Simulation summary

Formula & Symmetry & System & Functional & Remark & Result \\
\hline
ordered Pd$_2$Ge$_{0.5}$Si$_{0.5}$ & #12 & biaxial ε$_∥$ = -3.6%, (001) plane & MACE-MPA-0 (machine-learned potential) & doubtful & energy relative to the unstrained structure 22.72 meV per atom; half-trace of the in-plane stress tensor (compression negative) -6.184 GPa \\
InSbTe$_3$ & - & nanosheet, in-plane strain: +0.8%, biaxial & PBE+D3(BJ) & - & energy relative to the unstrained structure 0.628 meV per atom; mean in-plane stress (σ$_{xx}$ + σ$_{yy}$)/2 (negative in compression) 0.590 N/m \\
EuPdPtAs$_2$ & #129 & biaxial ε$_∥$ = +3%, (001) plane & SevenNet-0 (machine-learned potential) & - & energy relative to the unstrained structure 6.733 meV per atom; half-trace of the in-plane stress tensor (compression negative) 1.685 GPa \\
YBiTe$_3$ & #160 & (0001)-plane biaxial strain: +1.6%, cell clamped out of plane & PBE+D3(BJ) & - & energy relative to the unstrained structure 4.251 meV per atom; half-trace of the in-plane stress tensor (compression negative) 1.257 GPa \\
Pb$_3$Ti$_2$SnO$_9$ & #99 & biaxial ε$_∥$ = -1.6%, (001) plane & DFT (PBEsol) & - & energy relative to the unstrained structure 0.813 meV per atom; half-trace of the in-plane stress tensor (compression negative) -0.623 GPa \\
Hg$_3$Zn$_3$SeTe$_5$ & #156 & (0001)-plane biaxial strain: +1.5%, cell clamped out of plane & DFT (r2SCAN) & - & energy relative to the unstrained structure 4.105 meV per atom; half-trace of the in-plane stress tensor (compression negative) 1.422 GPa \\
LuFeCrO$_4$ & #160 & +3.6% [0001] uniaxial strain & CHGNet 0.3.0 (machine-learned potential) & - & energy relative to the unstrained structure 6.646 meV per atom; stress along the uniaxial loading direction (positive for tension) 4.515 GPa \\
TiTaCo$_6$ & #123 & +3.6% [100] uniaxial strain & EAM (force field) & - & energy relative to the unstrained structure 5.201 meV per atom; stress along the uniaxial loading direction (positive for tension) 3.770 GPa \\
ordered Sc$_{0.5}$Al$_{0.5}$N & #141 & biaxial ε$_∥$ = +1.6%, (001) plane & DFT (PBEsol) & - & energy relative to the unstrained structure 5.677 meV per atom; half-trace of the in-plane stress tensor (compression negative) 6.016 GPa \\
B2 ruthenium monoaluminide & - & biaxial ε$_∥$ = +2%, (001) plane & MACE-MPA-0 (machine-learned potential) & - & energy relative to the unstrained structure 13.06 meV per atom; half-trace of the in-plane stress tensor (compression negative) 7.412 GPa \\
K2SnGeCl6 & Pm & +0.75% biaxial strain in the (100) plane & LAK & - & energy relative to the unstrained structure 0.079 meV per atom; half-trace of the in-plane stress tensor (compression negative) 0.160 GPa \\
YCo$_3$ & #166 & (0001)-plane biaxial strain: -2.4%, cell clamped out of plane & PET-OMat-S (machine-learned potential) & - & energy relative to the unstrained structure 14.61 meV per atom; half-trace of the in-plane stress tensor (compression negative) -7.390 GPa \\